Simulation summary

Compound; Case; Theory; Remark; ¹⁷O QCC (C_Q) [MHz]
non-crystalline InGaZnO4; "O atom (bonded to 2 Ga and 1 Zn; 3.23 Å from the defect) at an O vacancy (charge 0; the missing O was bonded to 2 In, 1 Ga and 1 Zn; nearest metals In at 1.9 Å, Zn at 2.0 Å, Ga at 2.0 Å, In at 2.1 Å and Zn at 3.3 Å)"; HSE06 on r²SCAN geometries; "such values missed their lab check; a learned potential made the glass"; 4.49